Q: What does r2SCAN ΔSCF on r2SCAN+rVV10 geometries give for a Sn atom (in C6H20HfN3O3Sn; bonded to 3 O and N, and to 2 O of the surface) of the adsorbed product of the step Sn-O-H* + Hf(NMe2)4 → Sn-O-Hf(NMe2)3* + HNMe2 (earlier: SnCl4 binds at O-H and loses Cl as HCl, then H2O replaces the grafted group's Cl with OH, releasing HCl (three times)) on α-cristobalite SiO₂(101) with 4.9 Q³ silanols/nm² (coverage 0.61 per nm²) (remark: not checked against measurements; the product may have lower forms; less sure, as electrons probably drifted into a level that the hole pulls down)?
A: The XPS chemical shift of Sn 3d5/2 vs. Sn bonded to 4 Cl in SnCl₄(g) is -2.15 eV and the screening term in ΔEB(Sn 3d5/2) relative to Sn bound to 4 Cl in SnCl₄(g) is -0.69 eV.

Q: What does PBEsol ΔSCF on r2SCAN+rVV10 geometries give for a Sn atom (in C6H18N3Sn; bonded to 3 N, and to Rh of the surface) of reacted Sn(NMe2)4 (split into C6H18N3Sn (on Rh) and C2H6N (on Rh)) on clean Rh(111) (coverage 1.01 per nm²) (remark: not checked against measurements; other products may be lower)?
A: The core-level Sn 3d5/2 binding-energy shift (relative to Sn bonded to 4 N in gaseous Sn(NMe2)4, after adding the adsorbate-free surface's work function) is -0.54 eV.

Task: estimate the r2SCAN ΔSCF on r2SCAN+rVV10 geometries result for a surface Sn atom (bonded to 6 O; 2.0 Å below the surface's top heavy atom; one of 12 alike) of hydroxylated rutile SnO2(110), with 4.7 terminal OH and 4.7 bridging OH per nm² (remark: its lab check passed, but had no case like this).
Answer: ΔBE(Sn 3d5/2) vs. the substrate peak 0.09 eV, Sn 3d5/2 BE shift from the substrate line (initial-state part only) -0.11 eV and final-state component of the Sn 3d5/2 CLS (referenced to the substrate line) 0.20 eV

Task: estimate the r2SCAN ΔSCF on r2SCAN+rVV10 geometries result for a Sn atom (bonded to 3 Ru of the surface) of reacted SnCl4 (split into Sn (on Ru) and 4 × Cl (on Ru)) on bare Ru(0001) (coverage 0.99 per nm²) (remark: not checked against measurements; other products may be lower).
Answer: XPS chemical shift of Sn 3d5/2 vs. Sn bonded to 4 Cl in SnCl₄(g) (adsorbate-free surface work function added) -5.45 eV, initial-state Sn 3d5/2 CLS vs Sn bonded to 4 Cl in SnCl₄(g), after adding Φ of the adsorbate-free surface -2.09 eV and Sn 3d5/2 binding-energy shift due to final-state effects, relative to tin bonded to 4 chlorine atoms in gaseous SnCl₄, after adding the work function of the surface without adsorbates -3.36 eV

Task: estimate the HSE06 ΔSCF on r2SCAN+rVV10 geometries result for a Sn atom (bonded to 4 N) of gaseous tetrakis(ethylmethylamido)tin (Sn(NEtMe)4) (isolated molecule).
Answer: core-level Sn 3d5/2 binding-energy shift (relative to Sn bonded to 4 C in gaseous SnMe4) 0.22 eV

Q: What does PBEsol ΔSCF on r2SCAN+rVV10 geometries give for a Sn atom (bonded to 4 N, and to 2 Al and 2 Ru of the surface) of intact adsorbed Sn(NMe2)4 on bare RuAl(110) (coverage 1.00 per nm²) (remark: not checked against measurements; partly dissociated, with a bond stretched by over 18%; at best metastable, as a reacted form is lower)?
A: The core-level Sn 3d5/2 binding-energy shift (relative to Sn bonded to 4 N in gaseous Sn(NMe2)4, after adding the adsorbate-free surface's work function) is -1.03 eV.

Q: What does HSE06 ΔSCF on r2SCAN+rVV10 geometries give for a Sn atom (in C6H18N3Sn; bonded to 3 N, and to Si of the surface) of the adsorbed product of the step Si-H* + Sn(NMe2)4 → Si-Sn(NMe2)3* + HNMe2 on Si(100)-(2×1):H with H–Si–Si–H dimers (coverage 0.85 per nm²) (remark: not checked against measurements; the product may have lower forms)?
A: The core-level Sn 3d5/2 binding-energy shift (relative to Sn bonded to 4 N in gaseous Sn(NMe2)4) is -1.35 eV.

Q: What does PBEsol ΔSCF on r2SCAN+rVV10 geometries give for a Sn atom (bonded to 4 N, and to Ni of the surface) of intact adsorbed Sn(NMe2)4 on bare NiAl(110) (coverage 1.08 per nm²) (remark: not checked against measurements; partly dissociated, with a bond stretched by over 18%)?
A: The core-level Sn 3d5/2 binding-energy shift (relative to Sn bonded to 4 N in gaseous Sn(NMe2)4, after adding the adsorbate-free surface's work function) is -0.81 eV.

Task: estimate the HSE06 ΔSCF on r2SCAN+rVV10 geometries result for a Sn atom (bonded to 4 Cl, and to O of the surface) of intact adsorbed SnCl4 on amorphous Al₂O₃ with 7.2 OH groups/nm² (coverage 0.90 per nm²) (remark: not checked against measurements; one small patch, and a learned potential made the glass; the surface is metastable, as it has a lower form).
Answer: XPS chemical shift of Sn 3d5/2 vs. Sn bonded to 4 Cl in SnCl₄(g) -2.33 eV

Task: estimate the HSE06 ΔSCF on r2SCAN+rVV10 geometries result for a Sn atom (in C6H18N3Sn; bonded to 3 N, and to 2 O of the surface) of the adsorbed product of the step O-H* + Sn(NMe2)4 → O-Sn(NMe2)3* + HNMe2 on hydroxylated wurtzite ZnO(0001), with 5.6 bridging OH per nm² (coverage 0.92 per nm²) (remark: not checked against measurements; the slab has an unscreened polarization field; the product may have lower forms).
Answer: core-level Sn 3d5/2 binding-energy shift (relative to Sn bonded to 4 N in gaseous Sn(NMe2)4) -2.28 eV

Q: What does PBEsol ΔSCF on r2SCAN+rVV10 geometries give for a Sn atom (bonded to 4 N, and to 2 Mo of the surface) of intact adsorbed Sn(NMe2)4 on bare Mo(110) (coverage 0.89 per nm²) (remark: not checked against measurements; at best metastable, as a reacted form is lower)?
A: The core-level Sn 3d5/2 binding-energy shift (relative to Sn bonded to 4 N in gaseous Sn(NMe2)4, after adding the adsorbate-free surface's work function) is -1.21 eV.